First-principles data

[r2SCAN] hexagonal ErHg3 [P63/mmc] (remark: 4f moments left out): magnetization M = 0.0 μB per atom
[r2SCAN+U] triclinic Pb8Cu2O9 [P1]: magnetization M = 0.0 μB per atom
[r2SCAN] ZnGa2GeP4 [I-42m]: magnetization M = 0.0 μB per atom
[r2SCAN] LiLuTi2O6 [Pnma]: magnetization M = 0.0 μB per atom
[r2SCAN] orthorhombic Cu2HgSnTe2I2 [Pmma]: magnetization M = 0.0 μB per atom
[r2SCAN+rVV10] Sc2Ge2O7 [P43212]: magnetization M = 0.0 μB per atom
[HSE06] monoclinic La2Be2SiO7 [P21]: magnetization M = 0.0 μB per atom
[r2SCAN] tetragonal Zn2GeSiN4 [I-4]: magnetization M = 0.0 μB per atom
[r2SCAN+rVV10] rhombohedral LaB [R-3m]: magnetization M = 0.0 μB per atom
[r2SCAN] rhombohedral SnGeS2 [R3m]: magnetization M = 0.0 μB per atom
[r2SCAN+U] triclinic K3Na3Ni4O8 [P1] (remark: the magnetic order is undecided): magnetization M = 0.1 μB per atom
[r2SCAN] orthorhombic SrSb2Te8Se2 [C2221]: magnetization M = 0.0 μB per atom
[r2SCAN] rhombohedral CaNd3Sc4Te8 [R-3m] (remark: 4f moments left out): magnetization M = 0.0 μB per atom
[r2SCAN] monoclinic Ga22O5Se23 [Cm]: magnetization M = 0.0 μB per atom
[r2SCAN] hexagonal Re3Ni [P63/mmc]: magnetization M = 0.0 μB per atom
[r2SCAN+rVV10] Y3Au3Bi4 [I-43d]: magnetization M = 0.0 μB per atom
[rev-vdW-DF2] Bi2AsTe2SI3 [P3m1]: magnetization M = 0.0 μB per atom
[r2SCAN+rVV10] Lu2PtO2 [P-3m1]: magnetization M = 0.0 μB per atom
[PBEsol] LiCuSb [F-43m]: magnetization M = 0.0 μB per atom
[r2SCAN] hexagonal Ba3Ag8 [P-6m2]: magnetization M = 0.0 μB per atom
[r2SCAN] tetragonal CoMn3N4 [I4/mmm]: magnetization M = 0.0 μB per atom
[r2SCAN] SnGeTeSe [Cm]: magnetization M = 0.0 μB per atom
[r2SCAN] BaAu6O4 [Fm-3m]: magnetization M = 0.0 μB per atom
[r2SCANh] Bi10Ti12O39 [P1]: magnetization M = 0.0 μB per atom
[r2SCAN+rVV10] tetragonal Sr4Hf3O10 [I4/mmm]: magnetization M = 0.0 μB per atom
[r2SCANh] BaTaNbO6 [P2/m]: magnetization M = 0.0 μB per atom
[r2SCAN] monoclinic Na3Cu9Hf4Ti2O18 [C2]: magnetization M = 0.0 μB per atom
[r2SCAN+rVV10] cubic Cu3In [Pm-3m]: magnetization M = 0.0 μB per atom
[r2SCAN] tetragonal Pd4Au3Pb [P4/mmm]: magnetization M = 0.0 μB per atom
[r2SCAN] infinite-layer LaPdO2: magnetization M = 0.0 μB per atom
[r2SCAN] cubic RhSi2 [Fm-3m]: magnetization M = 0.0 μB per atom
[r2SCAN] orthorhombic Tb3Pd4As4 [Immm] (remark: 4f moments left out): magnetization M = 0.0 μB per atom